compound; symmetry; system; theory; remark; result
NiSi₂; -; A step (close-packed, with a square microfacet) on the (111) surface, fluorite structure, unreconstructed, full Si-Ni-Si trilayer termination, single-layer step on vicinal (223), terrace width 15.4 Å, second most stable edge in PBEsol at midpoint chemical potentials, lowest-coordinated edge atom 5-fold Si, 1 excess Si per period relative to bulk and terraces, for the 5-fold coordinated Si atom (2.80 Å cutoff); PBEsol; -; "outward displacement from the bulk position normal to the vicinal surface -0.29 Å; mean bond-length relaxation (d − d_bulk)/d_bulk -3.0 %"
NdScO₃ perovskite; -; Pnma, cell relaxed at zero pressure, pseudocubic frame with a ≤ b ≤ c; r2SCAN+rVV10; this method missed its lab check; "soft-mode frequency (E ∥ a) 153 cm^-1; soft-mode frequency (E ∥ b) 172 cm^-1; soft-mode frequency ωs in the c direction 172 cm^-1; relative contribution of the soft mode to the lattice dielectric constant along a 0.53; fraction of the b-axis ionic permittivity due to the soft mode 0.28; soft-mode share of the c-axis lattice permittivity 0.28"
gas-phase dissociative electron attachment e⁻ + Mo(OMe) → Mo + OCH3⁻; -; -; CCSD(T)//ωB97X-D3(BJ); not checked against measurements; thermochemical threshold at 0 K 1.52 eV
gas-phase reaction CH3C(O)OH + SiH(OSiH3)3 → H2 + Si(OSiH3)3(OC(O)(CH3)); -; "second reactant: a molecular model of a hydride; surface modeled: silica"; PW6B95-D3(BJ)//ωB97X-D3(BJ); not checked against measurements; ΔH‡ (298 K, singlet path, vs. separated reactants) 76.3 kJ/mol
gaseous InMe2(NC4H8)⁻; -; doublet, anion of: dimethyl(pyrrolidino)indium; ωB97X-D3(BJ); -; "Hirshfeld charge on In 0.16 e; Hirshfeld charge per methyl ligand -0.34 e; Hirshfeld charge on the pyrrolidino ligand -0.48 e; Hirshfeld spin population on the In atom 0.71; Hirshfeld spin population per CH3 ligand 0.1; Hirshfeld spin population on the pyrrolidino ligand 0.10"
second intermediate in the aqueous oxidation of the Si-Ge bond of SiH2(OH)-Ge(GeH3)3 (a cluster model of SiGe) by H2O2; -; "3 further explicit waters, etchant at 1 mol/L, multistep oxidation; at this point: adduct"; ωB97M-V/SMD//B3LYP-D4; -; "WBI of the Si–Ge bond to the leaving group 0.94; IAO net charge q(Si) of the central atom 0.86 e; IAO charge on the leaving Ge -0.17 e"
BPSG with an atomic ratio B:P:Si = 3:2:14 (modeled as Si₂₈B₆P₄O₇₅); -; reaction P-O + H2 → P-H + H-O of one molecule with one P-O bond, transition-state structure at a typical bond of length 1.57 Å, where the P under attack has 4 O neighbors and the departing O has 1 P and 1 Si, at 128° to the bond; r2SCAN+rVV10; "the glass is a bond-switching model; the highest of 2 saddles; the H passes by way of another atom; a higher saddle may lie on the way"; "imaginary normal-mode frequency with the remainder of the glass matrix immobilized 1514 cm^-1; P–O distance for the scissile bond (attacked to departing atom) 1.61 Å; r(P_attacked–H_mol) for the molecule's attacking atom 1.79 Å; interatomic distance between the reacting molecule's attacking H and the migrating H 1.08 Å; distance between the leaving O and the transferred H 3.20 Å"
(2×1) Si(100) with one chlorine atom chemisorbed on each atom of the surface dimers; -; etch step (*Si)2(*SiCl)Si• + XeF2(g) → (*Si)2(*SiCl)SiF + XeF(g) (the dangling bond taking F from XeF2), simulation cell of 1.18 nm²; RPBE//r2SCAN+rVV10; not checked against measurements; "E(separated products) − E(separated reactants) -2.91 eV; energy of the adsorbed products relative to the separated reactants -2.85 eV; desorption energy E_des of the volatile product -0.06 eV"
ordered Sc₀.₁₂₅Al₀.₈₇₅N; Cm; substitutional Co impurity at the Sc site (Co_{Sc}), chemically ordered alloy; DD-RSH-CAM; "the carriers may be the host's own; a charge may not be stable; this method missed its lab check"; upper limit of the stable charge-state range 3 e
gaseous GaHBr; -; name: bromohydridogallium; r2SCAN-D4//ωB97X-D3(BJ); not checked against measurements; "vertical ionisation energy (VIE) 8.58 eV; AIE 7.53 eV; EA (vertical) 1.39 eV; EA_adiab 1.93 eV; VDE of the anion 2.33 eV"
anatase TiO2 with 1 Si for Ti in 8 formula units; -; (101) film at -2% biaxial strain, space group Cm; r2SCAN+rVV10; not checked against measurements; "effective coordination number (ECN) of silicon 5.9; maximum Si displacement from the ideal position 0.01 Å; maximum O displacement from the ideal position 0.22 Å"
Al(N(CH3)2)2(acac) adsorbed on Al/Rh-terminated RhAl(110); -; acac: acetylacetonate; rev-vdW-DF2; -; "minimum Al-Al bond length between adsorbate and surface 3.11 Å; nearest surface Rh distance from adsorbate C 2.17 Å; nearest surface Al distance from adsorbate O 1.90 Å; nearest surface Rh distance from adsorbate N 2.29 Å; longest C–C bond in the adsorbed species 1.52 Å; Al–O bond length in the adsorbate 1.81 Å"
B31 NiSi; -; substitutional Au impurity at the Ni site (Au_{Ni}); r2SCAN; not checked against measurements; "minimum principal component of the elastic dipole tensor (positive = expansive) 9.2 eV; median of the three elastic dipole tensor eigenvalues (positive when the crystal tends to expand) 12.0 eV; maximum eigenvalue of the elastic dipole tensor Pij (positive = expansive) 12.4 eV"
amorphous Si3N4 with 4.3 NH2 and 4.3 NH per nm²; -; "reaction [CHO2]* + Mo(CO)6 → [CHO2]Mo(CO)5* + CO at a full inhibitor layer of HCOOH (bound by HCOOH + NH2* → CHO2* + NH3; 4.3 per nm²), 1.16 nm² cell"; optB88-vdW//r2SCAN+rVV10; "not checked against measurements; its edge-sharing tetrahedra may be unusually reactive; one patch of a glass that a learned potential made; the slab has a lower form"; ΔE_rxn (separated reactants → adsorbed products) 0.09 eV
nitrogen substituting for oxygen in amorphous indium zinc oxide with In:Zn = 1:3; -; oxygen position formerly bound to zinc (2.02 Å) and indium (2.11, 2.11, 2.45 Å), electron chemical potential at the CBM, atomic references ½N₂ and ½O₂; DD-PBE0; "a learned potential made the glass; not checked against measurements, and a related check on crystals missed; one site in one model"; "formation energy at charge +1 5.54 eV; formation energy at charge -1 3.89 eV"
gas-phase dissociative ionization e⁻ + BH2(SiMe3) → BH(SiMe3) + H⁺ + 2 e⁻; -; -; r2SCAN-D4//ωB97X-D3(BJ); not checked against measurements; thermochemical threshold at 0 K 17.69 eV
a 4-atom Ru cluster on bare monoclinic HfO2(-111); -; lowest form found, unreacted with the surface; r2SCAN+rVV10; "this method missed its lab check; rests on an intact structure that is metastable against reacting with the surface"; "energy per atom to break the cluster up completely into isolated adatoms on the surface 1.51 eV; dissociation energy for loss of one atom as an isolated adatom 2.37 eV"
Cr–Nb pair (neutral atoms, isolated); -; lowest-energy electronic state found; scalar-relativistic r2SCAN; -; "highest occupied molecular orbital energy at a separation of 0.25 Å -4.75 eV; highest occupied molecular orbital energy at a separation of 0.3 Å -5.65 eV; highest occupied molecular orbital energy at a separation of 0.35 Å -5.65 eV; highest occupied molecular orbital energy at a separation of 0.4 Å -5.23 eV; highest occupied molecular orbital energy at a separation of 0.45 Å -4.63 eV; highest occupied molecular orbital energy at a separation of 0.5 Å -3.50 eV"
non-crystalline InGaZnO₄ formed by cooling at 3 kelvin per picosecond; -; Zn atom (bonded to 4 O at 1.90 to 2.07 Å), non-defective cell, melt-quench realization 4; HSE06 on r2SCAN geometries; "such values missed their lab check; a learned potential made the glass"; ⁶⁷Zn quadrupole coupling constant (C_Q) -22.9 MHz
reaction Mo((CH3)3CNH)((CH3)3CN)(NH)* + H* → Mo((CH3)3CN)(NH)* + (CH3)3CNH2* on Mo/N-terminated β-Mo2N(001); -; -; rev-vdW-DF2; -; "Mo–N distance in the transition state, breaking bond 2.23 Å; forming N-H bond distance at the TS 1.39 Å; modulus of the imaginary harmonic frequency of the transition structure on a rigid slab 1251 cm^-1; Q_ads^TS (Bader, net) -0.82 e; zero-point energy correction to the forward activation energy 0.01 eV"
clean Si(001)-2x1; -; "reaction PH3(g) → PH2* + H* (dissociative adsorption; PH2 goes to the Si atom and H to the P atom) at the two atoms of one dimer (bare Si and bare P), A = 2.36 nm² per surface cell"; r2SCAN+rVV10; not checked against measurements; energy of the product relative to the separated reactants -1.49 eV
gaseous As2H4; -; name: diarsane; ωB97M-V//ωB97X-D3(BJ); -; "As 4p AO contribution to the ionized MO (vertical ionization) 82 %; As 4s AO contribution to the ionized MO (vertical ionization) 13 %; √⟨r²⟩ of the orbital emptied upon vertical ionization 2.0 Å"
ceria (CeO2); Fm-3m; Mo on Ce's site; r2SCAN with HSE06 band edges; a further charge may be stable; "upper limit of the stable charge-state range 2 e; lowest stable charge state 0.00 e"
amorphous indium gallium zinc oxide with an atomic ratio of In:Ga:Zn = 2:1:2; -; "Ga atom (bonded to 4 O; 3.24 Å from the defect) at interstitial H (charge -1; as H on metal; nearest metals Ga at 1.6 Å, Ga at 2.1 Å, Zn at 2.9 Å, Ga at 3.2 Å and Ga at 3.2 Å)"; HSE06 on r2SCAN geometries; "such values missed their lab check; a learned potential made the glass; usually not the lowest form at this charge"; ⁷¹Ga quadrupolar coupling constant C_Q 27.2 MHz